crystal; symmetry; system; method; result
Y2Ir6Si; No. 225; -; r2SCAN; bulk modulus 215 GPa
Ba2SrLa2Cu2Ti3O15; No. 28; neutral oxygen-site vacancy; r²SCAN+U; change of the net moment by a vacancy 0.22 μB